Simulation summary

HSE06 hybrid DFT predicts that Ca₆La₅InGa₁₈O₆S₃₆ [P1, No. 1] has a formation energy of -1.5 eV/atom.
r2SCAN meta-GGA predicts that Ru₅Rh₇ [P3m1, No. 156] has a formation energy of 0.0 eV/atom.
r2SCAN meta-GGA predicts that Mg2IrSi [R3m] has a formation energy of -0.5 eV/atom.
r2SCAN meta-GGA predicts that WPt₃ [R-3m, No. 166] has a formation energy of -0.1 eV/atom.
r2SCAN+U gives Ba₂NiHfO₆ [P-3m1, No. 164] a formation energy of -2.6 eV/atom.
r2SCANh gives TlCu₁₂In₆Al₅S₂₄ [P1, No. 1] a formation energy of -0.8 eV/atom.
r2SCAN meta-GGA gives Si₅O₄N₄ [Pmc2₁, No. 26] a formation energy of -2.1 eV/atom.
r2SCAN+rVV10 predicts that La2ZrS5 [Pnma] has a formation energy of -2.3 eV/atom.
HSE06 hybrid DFT predicts that Sr7CuPd8F48 [P-1] has a formation energy of -2.3 eV/atom.
r2SCAN meta-GGA predicts that YWN₃ [R-3c, No. 167] (spin-restricted) has a formation energy of -1.1 eV/atom.
r2SCAN+U predicts that NiGa3V4O16 [P-1] has a formation energy of -2.1 eV/atom.
r2SCAN+rVV10 predicts that HfGeTe [P4/nmm, No. 129] has a formation energy of -0.8 eV/atom.
r2SCAN+rVV10 predicts that SmSn₂O₃Cl [P4/nmm, No. 129] has a formation energy of -2.3 eV/atom.
HSEsol gives BeAlGeN3 [P21] a formation energy of -1.0 eV/atom.
r2SCAN meta-GGA gives RuIr₂Zn₉ [R-3m, No. 166] a formation energy of -0.2 eV/atom.
revTPSS gives Pt₄CdGa₄Si₃ [R3m, No. 160] a formation energy of -0.5 eV/atom.